clean Mo(110), reaction HfI4 → HfI3* + I*, 1.12 nm² cell, gas at 10 Pa by transition-state theory on rev-vdW-DF2//r2SCAN+rVV10 (remark: this method missed its lab check on sticking probabilities; no saddle was found; the path is probably at a poor site; the product can fall back, so it assumes a further step that takes 1 s) -> log10 of the net rate per site in s⁻¹, ignoring competing reactions (150 °C) -4.1, log10 of the net rate per site in s⁻¹, ignoring competing reactions (250 °C) -3.4, log10 of the net rate per site in s⁻¹, ignoring competing reactions (350 °C) -2.8, log10 of the net rate per site in s⁻¹, ignoring competing reactions (450 °C) -2.4
wurtzite GaN, Ru dopant on a Ga site, net spin 3 μB at charge 0 and 4 μB at charge -1, in a metastable form at charge 0 by HSE06 (remark: a lower electronic state was found; the spin is unsure; such energies were too low in their lab check) -> vertical photoionization energy (electron release from charge -1) 1.43 eV, vertical emission energy if radiative (hole capture at charge -1) 1.78 eV